DFT results

cubic ordered AgCl<sub>0.75</sub>Br<sub>0.25</sub> (Pm-3m, #221)
functional: DD-r2SCANH
calculated band gap: 2.84 eV

SrWS4 (I41/a), on the lattice of CaWS4
functional: vdW-DF2
calculated band gap: 1.04 eV